DFT results

Task: estimate the r2SCAN+rVV10 result for HfCl4 adsorbed on a full inhibitor layer of (dimethylamino)trimethylsilane (bound by SiMe3(NMe2) + H* → SiC3H9* + C2H7N; 2.5 per nm²), less one molecule per cell, on OH-terminated α-cristobalite SiO2(101) (single silanols, 4.9 OH/nm²) (cell footprint 1.63 nm²).
Answer: shortest Cl–H distance between the molecule and the surface (Cl in the molecule, H in the surface) 2.58 Å, shortest Hf–O distance between the molecule and the surface (Hf in the molecule, O in the surface) 2.32 Å, height of the precursor's Hf relative to the undisturbed layer's topmost non-H atom -0.6 Å and Bader charge of the adsorbate -0.03 e

Q: What does r2SCAN+rVV10 give for MoCl5 adsorbed on a full inhibitor layer of acetylacetone (enol) (bound by Hacac + OH* → C5H7O2* + H2O; 2.5 per nm²), less one molecule per cell, on OH-terminated disordered RuO2 layer on Ru(0001) at 3.8 OH/nm², modelling native ruthenium oxide (cell footprint 1.57 nm²) (remark: one patch of a glass that a learned potential made)?
A: The shortest Cl–H distance between the molecule and the surface (Cl in the molecule, H in the surface) is 1.99 Å, the shortest Mo–O distance between the molecule and the surface (Mo in the molecule, O in the surface) is 1.77 Å, the height of the precursor's Mo relative to the undisturbed layer's topmost non-H atom is -1.8 Å and the Bader charge of the adsorbate is -0.38 e.

Q: What does r2SCAN+rVV10 give for MoCl5 adsorbed on H-terminated 4H-SiC(0001) (one H per surface Si atom) (cell footprint 0.98 nm²) (remark: on the hexagonally stacked one of this polytype's two terraces)?
A: The shortest Cl–H distance between the molecule and the surface (Cl in the molecule, H in the surface) is 2.92 Å and the Bader charge of the adsorbate is -0.03 e.